Simulation summary

formula & symmetry & system & method & remark & result \\
\hline
Tl2ZnF4 & I4/mmm & (001) surface, 13.8 Å film & PBEsol & - & calculated band gap 3.69 eV \\
PdRh$_2$ & P$\bar{3}$m1 & Zn on the Pd site (Zn$_{\mathrm{Pd}}$), 1 out of 9 & r2SCAN+SOC & - & density of electronic states g(E) within roughly 0.4 eV on either side of the Fermi level 1.413 states/eV per atom \\
Ni$_6$MnTiSc$_4$ & P$\bar{3}$m1 & - & PBEsol & - & ΔE$_f$ -0.43 eV atom⁻¹ \\
Au$_{12}$Ge & Im$\bar{3}$ & - & r2SCAN-L & - & density of electronic states g(E) within roughly 0.4 eV on either side of the Fermi level 0.333 states/eV per atom \\
HfTi2C2 & R-3m & - & SevenNet-l3i5 (machine-learned potential) & - & atomic volume 13.4 Å³ per atom \\
AgPd$_{14}$Sc & P4/mmm & - & HSE06 & - & density of electronic states g(E) within roughly 0.4 eV on either side of the Fermi level 0.794 states/eV per atom \\
Pd$_4$Mn(110) slab & I4/m & thickness t = 8.6 Å & PET-OMat-S (machine-learned potential) & not the ground state & E$_{surf}$ 1.80 J/m^2 \\
BiScBa$_2$O$_6$ & R$\bar{3}$ & neutral Li interstitial (Li$_{\mathrm{i}}$), 30-atom supercell, elemental reference states & HSE06 & doubtful: it includes the strain energy of another functional's geometry & energy of formation 0.42 eV \\
Cu$_2$NiCo(11$\bar{2}$0) slab & R$\bar{3}$m & thickness t = 7.4 Å & PBEsol & - & mean NN distance 2.381 Å; separation of the film's two opposite outermost atomic planes 6.138 Å; shortest interatomic distance 2.289 Å \\
AgYS$_2$ & P3m1 & - & vdW-DF3-opt1 & - & conduction-band effective mass 0.29 mₑ \\
ordered Ba$_{0.5}$Sr$_{0.5}$Sn$_2$O$_3$ & Amm2 & - & PBEsol & - & directionally averaged hole effective mass (harmonic mean) 0.247 mₑ \\
GaTi$_3$ & - & (111)-oriented film, around 9 Å in thickness & PBEsol & - & lattice constant a 5.617 Å; mean NN distance 2.734 Å; vertical distance between the top and bottom atoms 6.997 Å \\
Ca$_5$SbP$_2$ & Fmmm & Se on the P site (Se$_{\mathrm{P}}$), 1 out of 8 & PET-MAD-S 1.6 (machine-learned potential) & - & substitutional energy -1.06 eV \\
Ti4C2SSe & P-6m2 & F substituting for S, 1 in 4 & PBEsol+DMFT & - & maximum dynamically screened moment of a d shell in the paramagnetic state 0.094 μB; largest instantaneous d-electron local moment 1.561 μB \\
CrW$_4$Ta$_3$ & P4/mmm & Mo on the W site (Mo$_{\mathrm{W}}$) (14-fold site), 1 out of 16 & r²SCAN & - & lattice constant a 3.173 Å; lattice parameter c 12.73 Å; ⟨d⟩ from the doped site to its 14 NNs 2.908 Å; lattice volume change on a per-atom basis -0.022 % \\
ordered BiSbSe$_{1.5}$Te$_{1.5}$ & - & As on the Se site (As$_{\mathrm{Se}}$) (3-fold site) in a sheet, 1 out of 6 & r²SCAN & doubtful & work function Φ 5.40 eV \\